Simulation summary

DFT (PBEsol) gives PbGeO4 [P21/c] (remark: doubtful: the cell and its end members may not have kept one structure) an energy of mixing from PbO2 and GeO2 in the Pa-3 structure of -0.728 meV/atom.